Calculated properties

A neutral N monovacancy (site 9 of 9) in BiN9 in P-1, no. 2 (40-atom supercell) was studied in r²SCAN, where its calculated widest gap in the density of states around EF equals 1.851 eV and its calculated E_gap (HOMO-LUMO) equals 0.494 eV. Within HSE, Ru incorporated on the Ir sublattice in Cs3IrO4 in I4/mmm, no. 139 (substituted fraction x = 1/4) (remark: doubtful) is found to have a calculated widest gap in the density of states around EF of 1.374 eV. N2H3I3 in P21/m, no. 11 was studied in HISS, where its calculated widest gap in the density of states around EF equals 2.159 eV and its calculated E_gap (HOMO-LUMO) equals 2.159 eV. Experimentally, undoped MgSiN2 (Pna21) has a band gap of 5.6 eV (X-ray emission and absorption). Sb incorporated on the Mg sublattice in β-NaFeO2-type MgSiN2 (substituted fraction x = 1/8) was studied in HSE, where its calculated widest gap in the density of states around EF equals 1.206 eV, its calculated E_gap (HOMO-LUMO) equals 1.190 eV, its total magnetic moment per cell equals 1 μ_B and its highest spin magnetic moment among all atomic sites equals 0.209 μ_B. Within GGA-PBEsol, Sn incorporated on the Ga sublattice (site 3 of 3) in Ga7P6As in R3, no. 146 (substituted fraction x = 1/14) is found to have a calculated widest gap in the density of states around EF of 1.292 eV and a calculated E_gap (HOMO-LUMO) of 0.000 eV. Experiment gives BaTiO3 (P4mm) a band gap of 3.3 eV (n-type). hexagonal BaTiO3 in P63/mmc was studied in GGA-PBEsol, where its calculated widest gap in the density of states around EF equals 1.841 eV and its calculated E_gap (HOMO-LUMO) equals 1.841 eV. Ag2SiTe3 in P21/c, no. 14 was studied in r²SCAN, where its calculated widest gap in the density of states around EF equals 0.891 eV and its calculated E_gap (HOMO-LUMO) equals 0.891 eV. Within HSE, Au incorporated on the Pd sublattice in PdF4 in I41md, no. 109 (substituted fraction x = 1/8) is found to have a calculated widest gap in the density of states around EF of 2.230 eV, a calculated E_gap (HOMO-LUMO) of 2.230 eV, a total magnetic moment per cell of 1 μ_B and a highest spin magnetic moment among all atomic sites of 0.434 μ_B.